First-principles data

Crystal & Symmetry & Functional & Free-carrier plasma frequency [eV] & r.m.s. Fermi speed [×10⁵ m/s] & Interconnect figure of merit ρλ [×10⁻¹⁶ Ω m²] & Minimum plasma energy ħω_p [eV] & ħω_p (max) [eV] & ρ × λ (best axis) [×10⁻¹⁶ Ω m²] \\
\hline
Ti$_{3}$RhC$_{2}$ & P6$_{3}$/mmc & r2SCAN & 3.86 & 4.61 & 16.4 & 2.60 & 4.35 & 13.6 \\
MgTa$_{5}$Ru$_{6}$ & Immm & r2SCAN & 3.39 & 2.87 & 14.0 & 3.08 & 3.90 & 10.8 \\
Tl$_{2}$Ag$_{2}$F$_{7}$ & Cmmm & r2SCAN & 2.59 & 6.10 & 45.1 & 1.41 & 3.18 & 30.7 \\
Ni$_{2}$CuZn & P4/mmm & r2SCAN & 5.63 & 4.90 & 8.21 & 5.48 & 5.92 & 7.73 \\